Computed values

[r2SCAN] ScPd2Sb (space group Fm-3m): density = 8.90 g/cm³, energy above competing phases = 105 meV/atom, cohesive energy = 4.54 eV/atom, states at Fermi level = 0.32 per eV per atom